Computed values

Formula  Space group  Functional  Mean interatomic distance between germanium and its 7 nearest neighbouring atoms [angstrom]  Mean interatomic distance between silicon and its 7 nearest neighbouring atoms [angstrom]
ordered Pt<sub>3</sub>Si<sub>1.5</sub>Ge<sub>0.5</sub>  C2/m  DFT (PBE)  2.646  2.536